{"formula": "Cr3Mn4", "sg": "I4/mmm", "case": "(101) surface, 8.2 Å film", "xc": "DFT-PBEsol", "surface formation energy [J m-2]": 3.5}
{"formula": "scheelite SrWO4", "sg": "I41/a", "case": "(101) surface, 14.8 Å film", "xc": "r2SCAN+SOC", "remark": "doubtful: it includes the strain energy of another functional's geometry", "surface formation energy [J m-2]": 0.7}
{"formula": "HgZn2S3 (11-20)", "sg": "P3m1", "case": "film 5.8 angstroms in thickness", "xc": "DFT-PBEsol", "surface formation energy [J m-2]": 0.4}
{"formula": "NpOSe", "sg": "P4/nmm", "case": "(100) surface, 5.7 Å film", "xc": "SevenNet-0 (machine-learned potential)", "surface formation energy [J m-2]": 0.9}
{"formula": "TiVO4 (001)", "sg": "Pmma", "case": "film 9.4 angstroms in thickness", "xc": "DFT (LDA)", "remark": "doubtful: it includes the strain energy of another functional's geometry", "surface formation energy [J m-2]": 1.8}
{"formula": "BeHg5Te6 (010)", "sg": "Cm", "case": "film 20.2 angstroms in thickness", "xc": "SCAN+rVV10", "remark": "doubtful: it includes the strain energy of another functional's geometry", "surface formation energy [J m-2]": 0.2}
{"formula": "Bi2O2Se (bismuth oxyselenide)", "sg": "C2/c", "case": "(100) face, film 12.4 angstroms in thickness", "xc": "DFT-HSE06", "surface formation energy [J m-2]": 0.1}
{"formula": "ScZrRuCo (110)", "sg": "F-43m", "case": "film 6.7 angstroms in thickness", "xc": "r2SCAN+rVV10", "surface formation energy [J m-2]": 2.4}
{"formula": "Rb2ReCl6 (111)", "sg": "Fm-3m", "case": "film 17.2 angstroms in thickness", "xc": "DFT-r2SCAN", "remark": "not the ground state", "surface formation energy [J m-2]": 0.1}
{"formula": "CrTi2MoN4 (11-20)", "sg": "P3m1", "case": "film 4.2 angstroms in thickness", "xc": "DFT-HSE06", "remark": "doubtful: it includes the strain energy of another functional's geometry", "surface formation energy [J m-2]": 2.4}
{"formula": "MnFe2Ga (110)", "sg": "Fm-3m", "case": "film 6.0 angstroms in thickness", "xc": "DFT-PBEsol", "remark": "not the ground state", "surface formation energy [J m-2]": 2.7}
{"formula": "Hf3IrAl3Si2 (10-10)", "sg": "P-62m", "case": "film 5.7 angstroms in thickness", "xc": "optB88-vdW", "remark": "doubtful: it includes the strain energy of another functional's geometry", "surface formation energy [J m-2]": 1.6}